Calculated properties

At the RPBE//r2SCAN+rVV10 level, the reaction ZrBr2* + 2 F* → Zr vacancy + ZrF2Br2(g) at a top Zr atom (originally bonded to 6 F) on ZrF₄ in the amorphous phase (1.39 nm² cell) (remark: not checked against measurements; one site of one small amorphous model) shows an energy to desorb the etch product of 0.71 eV.